Relaxed structures from a DFT study of interstitial H near the interface of Si3N4 on the polar faces of GaN

They can include metastable forms and reference structures, such as a clean host or a free molecule. Learned potentials proposed many of the starting structures, and made any amorphous part.

A periodic cell (Ga75H22N146Si50, charge +1), relaxed in r2SCAN:
293
Lattice="11.4786 0 0 -0.4415 11.4701 0 -0.2932 -0.2245 23.9293" pbc="T T T"
H 7.237 10.304 0.02
N 10.172 1.236 0.448
N 0.034 6.617 0.574
N 9.192 4.406 0.693
N 1.694 0.432 0.828
N 7.001 1.965 0.789
N 3.855 2.716 0.836
N 0.773 3.564 0.843
N 6.139 4.983 0.772
N 2.17 8.854 0.838
N 10.545 9.633 0.786
N 4.309 11.092 0.777
N 3.061 5.777 0.854
N 8.31 7.356 0.923
N 5.268 8.079 0.894
N 7.424 10.403 1.007
Ga 8.742 2.498 1.264
Ga 9.238 10.971 1.321
Ga 0.414 1.675 1.369
Ga 5.705 3.171 1.418
Ga 10.956 4.862 1.442
Ga 4.753 6.264 1.421
Ga 1.795 7.028 1.385
Ga 10.136 7.844 1.366
Ga 0.847 10.185 1.39
Ga 6.538 0.275 1.454
Ga 3.377 0.903 1.456
Ga 2.597 4.087 1.47
Ga 7.853 5.563 1.471
Ga 3.921 9.34 1.495
Ga 7.002 8.615 1.561
N 0.36 1.74 3.339
N 8.799 2.505 3.272
N 10.107 7.846 3.319
N 9.222 10.938 3.297
N 6.535 0.197 3.401
N 3.476 0.948 3.402
N 5.659 3.26 3.371
N 2.575 4.003 3.408
N 10.97 4.829 3.352
N 7.878 5.55 3.385
N 4.815 6.317 3.386
N 1.695 7.088 3.359
N 3.911 9.365 3.411
N 0.817 10.124 3.361
N 7.004 8.612 3.462
Ga 1.685 0.449 3.993
Ga 10.094 1.236 3.994
Ga 7.014 1.995 3.967
Ga 3.904 2.733 4.031
Ga 0.809 3.507 4.005
Ga 9.211 4.267 3.992
Ga 6.103 5.031 4.024
Ga 3.027 5.806 3.994
Ga -0.05 6.601 4.025
Ga 8.351 7.336 4.025
Ga 2.123 8.863 4.025
Ga 10.533 9.649 3.98
Ga 7.457 10.427 4.009
Ga 5.229 8.084 4.06
Ga 4.345 11.158 4.057
N 7.005 1.986 5.933
N 9.212 4.275 5.939
N 10.527 9.647 5.938
N 1.686 0.456 5.961
N 10.092 1.223 5.955
N 3.9 2.742 5.979
N 0.809 3.509 5.957
N 6.111 5.034 5.963
N 3.019 5.805 5.954
N -0.069 6.583 5.968
N 8.339 7.345 5.962
N 5.223 8.096 5.992
N 2.127 8.875 5.972
N 7.452 10.413 5.959
N 4.341 11.159 5.999
Ga 6.557 0.207 6.599
Ga 3.444 0.964 6.622
Ga 0.379 1.73 6.624
Ga 8.762 2.491 6.585
Ga 5.671 3.244 6.592
Ga 2.576 4.022 6.603
Ga 10.979 4.788 6.593
Ga 7.88 5.553 6.567
Ga 4.782 6.301 6.603
Ga 1.71 7.086 6.599
Ga 10.099 7.878 6.604
Ga 6.999 8.625 6.579
Ga 3.891 9.37 6.614
Ga 0.806 10.15 6.622
Ga 9.213 10.911 6.609
N 8.756 2.496 8.536
N 5.662 3.238 8.542
N 10.988 4.79 8.545
N 7.871 5.566 8.503
N 4.782 6.292 8.55
N 1.71 7.089 8.541
N 6.985 8.626 8.522
N 6.541 0.193 8.561
N 3.44 0.965 8.576
N 0.388 1.726 8.595
N 2.573 4.019 8.561
N 10.099 7.904 8.554
N 3.883 9.356 8.554
N 0.81 10.148 8.593
N 9.209 10.909 8.569
Ga 9.198 4.301 9.12
Ga -0.063 6.601 9.137
Ga 8.322 7.356 9.122
Ga 5.224 8.085 9.146
Ga 10.085 1.228 9.188
Ga 6.989 1.979 9.18
Ga 3.893 2.747 9.211
Ga 0.829 3.512 9.238
Ga 6.119 5.019 9.155
Ga 3.008 5.8 9.199
Ga 2.125 8.86 9.225
Ga 7.438 10.394 9.184
Ga 4.311 11.14 9.173
Ga 1.703 0.44 9.283
Ga 10.539 9.679 9.279
N 9.188 4.34 11.044
N 8.322 7.378 11.04
N 10.065 1.245 11.128
N 6.989 1.962 11.148
N 6.125 4.989 11.109
N 2.998 5.801 11.147
N -0.075 6.636 11.06
N 5.225 8.053 11.089
N 4.267 11.092 11.11
N 3.891 2.751 11.166
N 0.821 3.525 11.241
N 2.128 8.832 11.19
N 7.424 10.388 11.153
N 1.712 0.422 11.269
N 10.543 9.739 11.314
Ga 10.95 4.863 11.636
Ga 6.472 0.154 11.691
Ga 8.771 2.562 11.681
Ga 7.857 5.617 11.701
Ga 4.787 6.257 11.715
Ga 10.069 7.9 11.722
Ga 6.976 8.588 11.712
Ga 0.348 1.707 11.849
Ga 5.662 3.217 11.76
Ga 1.664 7.044 11.807
Ga 3.911 9.287 11.751
Ga 3.484 0.962 11.864
Ga 2.602 4.047 11.909
Ga 9.124 11.002 11.852
Ga 0.906 10.102 12.009
H 3.76 1.108 13.443
H 0.223 1.502 13.394
N 6.122 -0.01 13.527
N 8.96 2.945 13.534
N 10.777 5.194 13.577
N 8.056 5.756 13.622
N 4.993 6.114 13.618
N 9.955 7.815 13.626
N 6.941 8.276 13.61
N 1.379 7.089 13.737
N 2.965 4.245 13.783
N 4.001 8.677 13.784
N 9.055 0.001 13.885
N 5.594 3.137 13.86
H -0.019 4.537 13.979
N 1.499 9.764 13.99
H 6.566 3.397 14.068
Si 9.137 4.564 14.065
Si 8.355 7.397 14.137
Si -0.252 6.832 14.229
Si 5.445 7.624 14.232
H 4.194 9.62 14.156
Si 4.561 4.644 14.347
H 0.432 2.642 14.406
Si 5.64 1.336 14.548
Si 2.331 8.307 14.486
H 9.35 10.98 14.453
Si 7.001 11.166 14.564
Si 8.861 1.703 14.682
N 0.561 3.352 15.137
Si 2.187 3.862 15.238
N 7.286 1.363 15.255
Si 0.83 10.478 15.32
N 1.573 0.667 15.597
N 9.206 4.321 15.736
N 10.59 10.682 15.66
N 4.734 0.488 15.889
N 10.106 1.827 15.898
N 3.363 2.712 15.853
N 5.58 7.741 15.949
N 8.404 7.792 15.855
N 6.702 10.198 15.911
N -0.405 6.798 15.99
Si 10.61 3.44 16.143
N 4.712 4.83 16.082
N 2.692 7.973 16.236
Si -0.074 0.817 16.275
Si 3.079 1.135 16.29
H 9.032 5.105 16.348
N 1.959 5.224 16.347
Si 7.004 8.586 16.453
Si 9.75 7.571 16.872
N 1.045 9.748 16.943
Si 5.439 10.966 16.865
Si 4.532 3.345 16.975
Si 0.489 5.689 17.048
Si 4.26 8.06 16.976
H 6.453 2.128 17.068
Si 3.451 5.411 17.172
Si -0.558 10.214 17.286
N 4.489 9.674 17.535
N -0.381 4.205 17.575
N 5.709 2.389 17.721
Si 1.652 8.38 17.677
N 2.647 1.325 17.941
H 6.88 6.045 17.852
N -0.169 0.329 18.001
N 10.15 8.92 17.957
N 9.459 6.419 18.085
N 3.997 6.73 18.113
N 6.948 0.186 18.177
N 3.485 4.02 18.19
N 7.152 8.782 18.162
H 3.914 10.008 18.3
H 2.127 0.569 18.361
N 0.742 6.914 18.398
H 8.769 2.212 18.77
Si 7.988 6.003 18.823
Si 2.693 2.725 18.929
Si 7.41 10.382 18.886
Si 10.132 3.938 19.049
Si 5.956 1.301 19.143
N 9.711 2.262 19.15
Si 10.664 6.616 19.298
Si 10.387 0.721 19.44
N 8.432 4.456 19.392
N 2.06 8.769 19.41
N 8.998 10.71 19.545
Si 6.547 8.146 19.71
Si 10.101 9.329 19.686
Si 4.322 6.281 19.807
N 5.005 -0.063 19.928
N 1.317 3.025 19.966
N -0.38 5.101 19.957
N 3.845 2.314 20.113
N 5.462 4.916 20.148
Si 1.7 7.276 20.224
N 2.603 5.842 20.348
N 7.554 6.891 20.252
N 9.986 7.777 20.328
N 4.931 7.93 20.255
N 6.666 9.772 20.32
N 6.437 2.49 20.365
N 2.171 0.329 20.507
Si 7.161 4.047 20.455
Si 1.184 4.643 20.636
N -0.017 9.909 20.625
Si 1.725 10.082 20.592
Si 4.927 3.383 20.75
Si 3.81 0.751 20.785
Si 4.825 9.743 20.818
Si 1.157 1.601 21.067
H -0.367 10.747 21.114
N 11.019 0.942 21.153
Si 8.752 7.375 21.471
H 0.212 8.268 21.629
N 0.741 7.394 21.701
N 3.163 9.871 21.66
Si 7.3 10.108 21.92
N 8.381 0.298 22.154
N 7.38 4.313 22.187
N 0.772 4.823 22.322
N 8.272 8.768 22.294
N 4.541 3.644 22.406
N 9.578 6.014 22.352
N 5.557 10.148 22.409
H 7.587 0.825 22.54
N 4.109 0.942 22.461
Si 9.822 1.262 22.521
N 1.704 2.31 22.54
N 10.137 3.039 22.516
H 5.513 6.123 22.566
Si -0.16 6.216 22.713
Si 8.983 4.391 22.854
Si 3.458 2.408 23.048
Si 5.802 4.728 22.959
Si 4.073 10.831 22.964
Si 0.397 3.344 23.056
H 1.933 8.622 23.746
H 10.173 9.392 23.695
H 7.964 7.274 23.842
H 5.012 7.905 23.804

A periodic cell (Ga75H22N146Si50, charge +1), relaxed in r2SCAN:
293
Lattice="11.4786 0 0 -0.4415 11.4701 0 -0.2932 -0.2245 23.9293" pbc="T T T"
H 7.231 10.305 0.036
N 10.165 1.225 0.45
N 0.037 6.622 0.543
N 9.185 4.398 0.69
N 1.69 0.428 0.841
N 6.995 1.959 0.794
N 3.844 2.707 0.845
N 0.765 3.56 0.843
N 6.128 4.972 0.76
N 2.171 8.853 0.837
N 10.543 9.63 0.787
N 4.303 11.091 0.804
N 3.059 5.772 0.858
N 8.306 7.349 0.928
N 5.267 8.074 0.9
N 7.421 10.4 1.022
Ga 8.738 2.493 1.261
Ga 9.237 10.965 1.326
Ga 0.407 1.672 1.369
Ga 5.697 3.164 1.418
Ga 10.953 4.869 1.426
Ga 4.751 6.257 1.419
Ga 1.789 7.025 1.371
Ga 10.137 7.836 1.351
Ga 0.845 10.179 1.394
Ga 6.536 0.273 1.466
Ga 3.369 0.899 1.475
Ga 2.587 4.085 1.471
Ga 7.844 5.555 1.461
Ga 3.918 9.33 1.506
Ga 7.001 8.609 1.566
N 0.359 1.739 3.341
N 8.798 2.502 3.273
N 10.97 4.831 3.342
N 10.109 7.845 3.311
N 9.223 10.936 3.301
N 6.536 0.197 3.412
N 3.474 0.948 3.417
N 5.657 3.258 3.372
N 2.573 4.002 3.41
N 7.875 5.547 3.379
N 4.816 6.314 3.386
N 1.695 7.088 3.353
N 3.912 9.362 3.42
N 0.818 10.123 3.365
N 7.005 8.61 3.468
Ga 1.681 0.449 3.997
Ga 10.094 1.236 3.995
Ga 7.015 1.997 3.969
Ga 3.903 2.735 4.034
Ga 0.805 3.508 4.002
Ga 9.212 4.267 3.984
Ga 6.104 5.029 4.023
Ga 3.026 5.806 3.988
Ga -0.049 6.601 4.018
Ga 8.355 7.332 4.018
Ga 2.123 8.86 4.026
Ga 10.534 9.645 3.979
Ga 7.46 10.425 4.011
Ga 5.232 8.08 4.062
Ga 4.345 11.156 4.063
N 7.01 1.99 5.936
N 9.217 4.277 5.934
N 10.532 9.649 5.938
N 1.688 0.459 5.966
N 10.096 1.226 5.958
N 3.904 2.746 5.982
N 0.811 3.512 5.957
N 6.117 5.035 5.964
N 3.023 5.807 5.951
N -0.064 6.584 5.964
N 8.347 7.345 5.958
N 5.229 8.096 5.994
N 2.131 8.877 5.974
N 7.457 10.415 5.961
N 4.344 11.162 6.005
Ga 6.563 0.211 6.598
Ga 3.447 0.969 6.621
Ga 0.381 1.734 6.626
Ga 8.766 2.496 6.587
Ga 5.676 3.247 6.593
Ga 2.578 4.027 6.601
Ga 10.981 4.791 6.591
Ga 7.887 5.555 6.564
Ga 4.785 6.301 6.6
Ga 1.713 7.087 6.595
Ga 10.105 7.879 6.601
Ga 7.007 8.625 6.574
Ga 3.896 9.371 6.611
Ga 0.81 10.153 6.623
Ga 9.22 10.914 6.608
N 8.762 2.502 8.539
N 5.669 3.243 8.546
N 10.994 4.796 8.545
N 7.883 5.571 8.502
N 4.789 6.293 8.548
N 1.718 7.093 8.538
N 7 8.629 8.518
N 6.551 0.199 8.56
N 3.446 0.975 8.578
N 0.392 1.733 8.601
N 2.578 4.025 8.561
N 10.111 7.91 8.552
N 3.894 9.36 8.552
N 0.82 10.157 8.598
N 9.219 10.915 8.569
Ga 9.207 4.306 9.127
Ga -0.053 6.606 9.139
Ga 8.338 7.359 9.12
Ga 5.238 8.087 9.135
Ga 10.089 1.234 9.193
Ga 6.997 1.985 9.182
Ga 3.9 2.759 9.21
Ga 0.834 3.521 9.24
Ga 6.132 5.025 9.152
Ga 3.014 5.806 9.196
Ga 2.135 8.863 9.218
Ga 7.449 10.399 9.176
Ga 4.32 11.147 9.16
Ga 1.71 0.452 9.283
Ga 10.547 9.684 9.278
N 8.348 7.385 11.038
N 10.067 1.252 11.134
N 9.198 4.347 11.053
N 6.144 4.997 11.105
N 3.006 5.809 11.145
N -0.06 6.643 11.062
N 5.25 8.055 11.075
N 7.438 10.396 11.145
N 4.277 11.102 11.101
N 6.995 1.966 11.153
N 3.9 2.769 11.174
N 0.828 3.536 11.241
N 2.145 8.839 11.18
N 1.729 0.443 11.284
N 10.558 9.751 11.316
Ga 6.485 0.155 11.685
Ga 8.774 2.571 11.694
Ga 10.959 4.875 11.65
Ga 7.873 5.631 11.711
Ga 4.798 6.259 11.698
Ga 10.093 7.907 11.733
Ga 7.002 8.595 11.698
Ga 3.934 9.29 11.729
Ga 3.51 0.978 11.833
Ga 5.677 3.233 11.765
Ga 1.675 7.055 11.81
Ga 0.349 1.725 11.855
Ga 2.6 4.062 11.917
Ga 9.131 11.008 11.854
Ga 0.926 10.113 11.995
H 0.197 1.533 13.393
N 6.094 -0.051 13.511
H 3.915 1.171 13.456
N 8.929 2.958 13.55
N 10.788 5.204 13.587
N 8.075 5.784 13.632
N 5.003 6.111 13.602
N 9.995 7.827 13.637
N 6.981 8.295 13.597
N 1.402 7.129 13.744
N 4.054 8.689 13.734
N 5.577 3.147 13.846
N 2.946 4.273 13.796
N 9.017 0 13.916
H -0.02 4.538 14
N 1.557 9.823 13.954
H 6.547 3.381 14.088
Si 9.14 4.578 14.079
Si 8.397 7.423 14.148
H 4.264 9.632 14.097
Si 5.49 7.62 14.18
Si 4.554 4.649 14.342
Si -0.222 6.837 14.264
H 0.434 2.66 14.442
Si 2.381 8.352 14.448
Si 5.531 1.304 14.482
H 9.312 10.973 14.468
Si 6.952 11.166 14.575
Si 8.804 1.714 14.701
N 7.209 1.354 15.24
N 0.543 3.389 15.155
Si 0.853 10.584 15.241
Si 2.167 3.897 15.257
N 1.498 0.786 15.504
N 9.193 4.332 15.748
N 10.63 10.645 15.668
N 3.357 2.717 15.837
N 4.631 0.42 15.867
N 10.067 1.835 15.905
N 5.678 7.665 15.902
N 8.458 7.848 15.865
N 6.595 10.175 15.91
N -0.388 6.783 16.019
N 4.7 4.82 16.082
Si 10.598 3.455 16.167
N 2.834 8.1 16.158
Si -0.131 0.806 16.273
Si 2.999 1.156 16.265
H 9.037 5.121 16.36
N 1.953 5.254 16.394
Si 7.034 8.587 16.444
Si 9.797 7.568 16.901
Si 4.367 7.862 16.903
N 1.229 9.994 16.885
Si 5.335 10.956 16.851
Si 4.538 3.318 16.955
H 6.437 2.059 17.061
Si 3.44 5.354 17.208
Si 0.494 5.736 17.152
Si -0.421 10.197 17.289
N 11.072 4.193 17.611
Si 2.402 9.093 17.59
N 4.233 9.578 17.602
N 5.687 2.335 17.7
H 6.815 6.035 17.846
N 2.586 1.306 17.917
N 10.27 8.907 17.942
N -0.165 0.312 17.998
N 9.401 6.418 18.096
N 4.05 6.674 18.108
N 6.814 0.108 18.185
N 3.5 3.964 18.192
N 7.043 8.772 18.159
H 2.001 0.584 18.31
N 0.613 6.744 18.584
H 4.473 9.673 18.587
H 8.724 2.135 18.703
Si 7.931 5.973 18.803
Si 2.698 2.679 18.929
Si 7.357 10.357 18.902
N 9.644 2.196 19.132
Si 10.066 3.872 19.051
Si 5.844 1.284 19.166
N 8.365 4.412 19.345
N 2.12 8.825 19.34
Si 10.358 0.675 19.428
Si 10.577 6.493 19.378
N 8.97 10.663 19.509
Si 6.518 8.11 19.74
Si 10.102 9.279 19.65
Si 4.282 6.24 19.841
N 4.969 -0.153 19.964
N 3.925 2.205 20.031
N 1.364 2.998 19.991
Si 1.606 7.238 19.956
N 10.956 4.953 20.069
N 5.432 4.874 20.16
N 2.574 5.836 20.275
N 7.506 6.844 20.256
N 9.907 7.751 20.324
N 4.896 7.909 20.269
N 6.649 9.735 20.347
N 6.428 2.449 20.375
Si 7.135 4.012 20.45
N 2.148 0.296 20.521
Si 1.145 4.624 20.623
N -0.026 9.873 20.591
Si 1.718 10.041 20.601
Si 3.785 0.682 20.808
Si 4.915 3.334 20.753
Si 4.791 9.689 20.889
N 10.993 0.918 21.14
Si 1.136 1.571 21.073
H -0.384 10.689 21.107
Si 8.709 7.35 21.484
H 0.167 8.208 21.522
N 0.713 7.347 21.562
N 3.136 9.845 21.711
Si 7.28 10.079 21.945
N 8.369 0.269 22.162
N 7.363 4.29 22.181
N 0.786 4.808 22.325
N 8.22 8.726 22.329
N 4.503 3.612 22.396
N 9.558 6.003 22.36
N 5.538 10.123 22.448
H 7.572 0.805 22.53
N 4.088 0.922 22.473
Si 9.808 1.245 22.519
N 10.126 3.019 22.523
N 1.679 2.276 22.551
H 5.477 6.098 22.552
Si -0.152 6.216 22.66
Si 8.972 4.379 22.848
Si 5.778 4.705 22.944
Si 4.051 10.817 22.997
Si 3.428 2.385 23.061
Si 0.385 3.336 23.054
H 1.939 8.629 23.745
H 10.183 9.393 23.695
H 7.956 7.283 23.848
H 5.01 7.905 23.811

A periodic cell (Ga75H22N146Si50, net moment 1 μB), relaxed in r2SCAN:
293
Lattice="11.4786 0 0 -0.4415 11.4701 0 -0.2932 -0.2245 23.9293" pbc="T T T"
H 7.246 10.274 0.053
N 10.162 1.199 0.448
N 0.036 6.591 0.518
N 9.176 4.377 0.69
N 6.104 4.936 0.74
N 1.684 0.402 0.843
N 6.995 1.933 0.775
N 3.853 2.656 0.802
N 0.762 3.529 0.832
N 3.058 5.743 0.837
N 10.537 9.607 0.787
N 4.283 11.087 0.831
N 8.293 7.327 0.925
N 5.257 8.052 0.92
N 2.164 8.828 0.853
N 7.411 10.38 1.039
Ga 8.735 2.469 1.27
Ga 10.13 7.808 1.343
Ga 9.233 10.944 1.335
Ga 0.399 1.645 1.373
Ga 5.694 3.13 1.414
Ga 2.59 4.051 1.444
Ga 10.952 4.846 1.421
Ga 4.74 6.236 1.421
Ga 1.784 6.999 1.358
Ga 0.839 10.152 1.403
Ga 6.527 0.256 1.475
Ga 3.351 0.879 1.502
Ga 7.83 5.535 1.45
Ga 3.905 9.308 1.529
Ga 6.994 8.586 1.581
N 0.353 1.723 3.342
N 8.789 2.489 3.273
N 10.966 4.814 3.336
N 1.692 7.07 3.343
N 10.105 7.829 3.305
N 9.218 10.923 3.307
N 6.529 0.187 3.416
N 3.465 0.937 3.43
N 5.65 3.241 3.364
N 2.572 3.982 3.389
N 7.865 5.533 3.369
N 4.809 6.299 3.384
N 3.907 9.351 3.437
N 0.811 10.108 3.372
N 6.998 8.598 3.479
Ga 1.671 0.434 4.01
Ga 10.087 1.224 4
Ga 7.011 1.985 3.979
Ga 3.898 2.725 4.04
Ga 0.803 3.494 3.998
Ga 9.206 4.256 3.983
Ga 6.098 5.014 4.023
Ga 3.018 5.788 3.985
Ga -0.053 6.586 4.014
Ga 8.351 7.318 4.018
Ga 2.115 8.843 4.03
Ga 10.526 9.629 3.984
Ga 7.455 10.415 4.02
Ga 5.226 8.066 4.071
Ga 4.341 11.145 4.075
N 7.004 1.987 5.942
N 9.213 4.273 5.934
N 3.019 5.801 5.948
N 10.527 9.643 5.943
N 1.684 0.454 5.975
N 10.09 1.222 5.961
N 3.901 2.743 5.986
N 0.809 3.508 5.953
N 6.112 5.03 5.963
N -0.067 6.579 5.96
N 8.343 7.34 5.957
N 5.225 8.092 6.001
N 2.127 8.871 5.977
N 7.452 10.412 5.968
N 4.34 11.159 6.014
Ga 6.559 0.208 6.608
Ga 3.442 0.966 6.631
Ga 0.376 1.732 6.63
Ga 8.763 2.494 6.592
Ga 5.672 3.244 6.601
Ga 2.572 4.023 6.605
Ga 10.978 4.788 6.591
Ga 7.884 5.552 6.565
Ga 4.781 6.298 6.602
Ga 1.708 7.083 6.595
Ga 10.101 7.873 6.603
Ga 7.005 8.621 6.579
Ga 3.89 9.369 6.617
Ga 0.806 10.148 6.63
Ga 9.216 10.91 6.614
N 8.758 2.51 8.547
N 10.99 4.803 8.546
N 7.879 5.579 8.503
N 1.714 7.1 8.539
N 6.998 8.637 8.523
N 6.548 0.206 8.57
N 3.443 0.98 8.59
N 0.388 1.739 8.605
N 5.666 3.25 8.553
N 2.574 4.03 8.565
N 4.786 6.304 8.55
N 10.107 7.914 8.554
N 3.889 9.37 8.559
N 0.818 10.161 8.605
N 9.217 10.92 8.575
Ga 9.203 4.316 9.128
Ga -0.057 6.614 9.141
Ga 8.335 7.367 9.125
Ga 5.236 8.101 9.137
Ga 10.086 1.239 9.197
Ga 6.993 1.991 9.193
Ga 3.897 2.766 9.215
Ga 0.827 3.526 9.241
Ga 6.13 5.034 9.152
Ga 3.01 5.814 9.192
Ga 2.132 8.869 9.227
Ga 7.447 10.407 9.184
Ga 4.319 11.154 9.174
Ga 1.703 0.457 9.291
Ga 10.546 9.689 9.285
N 8.345 7.401 11.045
N 10.065 1.264 11.141
N 9.193 4.368 11.056
N 6.144 5.019 11.102
N 3.005 5.826 11.138
N -0.06 6.659 11.066
N 5.252 8.085 11.077
N 4.281 11.117 11.121
N 6.993 1.981 11.168
N 3.9 2.785 11.182
N 0.821 3.549 11.242
N 2.147 8.852 11.19
N 7.44 10.413 11.153
N 1.727 0.455 11.302
N 10.561 9.762 11.327
Ga 10.956 4.892 11.648
Ga 6.492 0.166 11.707
Ga 8.775 2.589 11.691
Ga 7.868 5.652 11.719
Ga 4.799 6.292 11.673
Ga 10.091 7.922 11.739
Ga 7.005 8.616 11.707
Ga 3.509 0.994 11.828
Ga 5.679 3.26 11.769
Ga 1.677 7.07 11.817
Ga 3.93 9.307 11.751
Ga 0.345 1.738 11.86
Ga 2.592 4.079 11.903
Ga 9.135 11.017 11.861
Ga 0.929 10.121 12.015
H 0.178 1.564 13.4
N 6.106 -0.047 13.537
H 4.012 1.24 13.5
N 8.956 2.985 13.544
N 10.787 5.231 13.587
N 8.073 5.814 13.646
N 5.006 6.173 13.567
N 9.993 7.85 13.646
N 6.988 8.336 13.611
N 1.404 7.137 13.749
N 5.58 3.223 13.84
N 2.93 4.322 13.778
N 4.052 8.713 13.761
N 9.013 0.023 13.947
H -0.02 4.564 13.992
N 1.576 9.819 13.982
H 6.546 3.465 14.083
Si 9.144 4.606 14.077
H 4.244 9.661 14.123
Si 8.395 7.457 14.167
Si 5.495 7.663 14.19
Si 4.537 4.723 14.289
Si -0.22 6.861 14.263
H 0.441 2.685 14.419
Si 5.499 1.329 14.455
Si 2.385 8.341 14.492
H 9.315 10.994 14.482
Si 6.947 11.211 14.626
Si 8.816 1.74 14.686
N 0.553 3.405 15.142
N 7.216 1.416 15.225
Si 2.171 3.932 15.247
Si 0.884 10.59 15.264
N 1.512 0.805 15.487
N 9.2 4.349 15.746
N 10.659 10.652 15.682
N 3.378 2.757 15.807
N 4.644 0.491 15.894
N 10.074 1.849 15.909
N 5.69 7.702 15.908
N 8.46 7.901 15.887
N 4.658 4.932 16.011
N -0.382 6.81 16.016
N 6.598 10.251 15.989
Si 3.02 1.189 16.226
Si 10.609 3.471 16.151
N 2.796 8.016 16.197
Si -0.117 0.817 16.259
H 9.062 5.144 16.356
N 1.944 5.233 16.433
Si 7.025 8.639 16.47
H 6.602 2.24 16.72
Si 4.604 3.425 16.822
Si 9.818 7.613 16.901
Si 4.374 7.932 16.913
N 1.264 10.013 16.913
Si 5.218 10.905 16.891
Si 3.446 5.405 17.199
Si 0.486 5.755 17.152
Si -0.383 10.216 17.307
N 5.962 2.643 17.437
N 4.208 9.603 17.514
N 11.072 4.207 17.598
Si 2.475 9.142 17.619
H 6.858 6.056 17.784
N 2.609 1.294 17.88
N -0.132 0.341 17.994
N 10.286 8.938 17.957
N 9.441 6.455 18.089
N 4.089 6.685 18.123
H 1.922 0.637 18.226
N 3.622 3.962 18.161
N 6.983 8.829 18.185
N 6.619 0.19 18.307
H 8.933 2.14 18.36
N 0.616 6.744 18.584
Si 7.96 6.032 18.76
Si 6.06 1.74 18.884
Si 2.844 2.645 18.868
Si 10.078 3.895 19.039
Si 7.28 10.414 18.979
N 9.649 2.216 19.082
H 4.444 10.57 19.111
N 8.417 4.495 19.347
Si 10.364 0.702 19.406
Si 10.597 6.492 19.401
N 2.114 8.803 19.384
N 8.945 10.716 19.476
Si 10.072 9.301 19.655
N 4.276 1.988 19.767
Si 4.283 6.18 19.83
Si 6.476 8.142 19.765
Si 1.61 7.219 19.941
N 1.609 2.976 20.03
N 11.021 4.917 20.056
N 4.198 10.676 20.079
N 5.445 4.837 20.158
N 7.48 6.844 20.224
N 6.603 2.55 20.293
N 2.582 5.804 20.257
N 9.884 7.758 20.33
N 4.881 7.77 20.382
N 6.688 9.709 20.39
N 2.196 0.272 20.509
Si 7.179 4.168 20.454
Si 1.225 4.6 20.618
N -0.053 9.88 20.611
Si 3.872 0.552 20.695
Si 5.026 3.251 20.714
Si 1.703 9.997 20.654
N 11.004 0.955 21.092
Si 1.181 1.536 21.059
Si 4.482 9.314 21.117
H -0.401 10.702 21.119
N 0.696 7.29 21.526
Si 8.686 7.327 21.484
H 0.163 8.16 21.509
N 2.924 9.622 21.991
Si 7.2 9.997 21.981
N 8.334 0.199 22.21
N 7.351 4.335 22.192
N 4.518 3.49 22.323
N 0.807 4.757 22.313
N 9.562 5.965 22.331
N 4.14 0.83 22.368
N 8.158 8.649 22.381
Si 9.789 1.208 22.524
N 10.107 2.991 22.522
H 5.349 6.028 22.53
N 5.426 9.923 22.503
N 1.681 2.208 22.56
Si -0.148 6.169 22.639
H 7.576 0.737 22.655
Si 8.97 4.361 22.858
Si 5.742 4.666 22.931
Si 3.434 2.279 23.023
Si 0.384 3.289 23.046
Si 3.975 10.725 23.04
H 10.186 9.379 23.695
H 7.937 7.299 23.848
H 5.007 7.913 23.833
H 1.964 8.647 23.761
